formula & symmetry & case & theory & result \\
\hline
ordered In0.5GaAl0.5O3 & #8 & (010)-plane biaxial strain: +2% & revPBE+D3(BJ) & effective mass of electrons 0.25 m0 \\
ordered Ta0.5Nb0.5N & #5 & (010)-plane biaxial strain: +0.5% & PBE & N(E) within ~0.4 eV of EF 0.132 states/eV per atom; ΔE vs. the undeformed cell 1.013 meV atom⁻¹; average in-plane stress (tensile positive) 2.929 GPa \\